{"formula": "(0001) face of ruthenium with 25% of its hcp hollows filled by oxygen in a 2×2 superstructure", "case": "adsorbed product of the step HfCl4 → HfCl3* + Cl*, at a coverage of 0.99/nm²", "xc": "r2SCAN on r2SCAN+rVV10 geometries", "remark": "the product may have lower forms", "work function with the adsorbate [eV]": 5.75}
{"formula": "Mo(110)-(2×1) with 0.5 ML of O in threefold hollow sites", "case": "reacted Si(OEt)4 (split into C6H15O3Si (on Mo and O) and C2H5O (on Mo)), at a coverage of 0.89/nm²", "xc": "r2SCAN on r2SCAN+rVV10 geometries", "remark": "other products may be lower", "work function with the adsorbate [eV]": 3.90}
{"formula": "Ir(111) slab with a p(2×2) array of O adatoms in threefold fcc positions (¼ monolayer)", "case": "reacted SiH2Cl2 (split into ClHSi (on Ir and O), OH (with O from the slab, with no bond to the surface) and Cl (on Ir)), at a coverage of 0.98/nm²", "xc": "r2SCAN on r2SCAN+rVV10 geometries", "remark": "other products may be lower", "work function with the adsorbate [eV]": 5.77}
{"formula": "clean RuAl(110)", "case": "intact adsorbed tBuNH2, at a coverage of 1.00/nm²", "xc": "r2SCAN on r2SCAN+rVV10 geometries", "work function with the adsorbate [eV]": 3.55}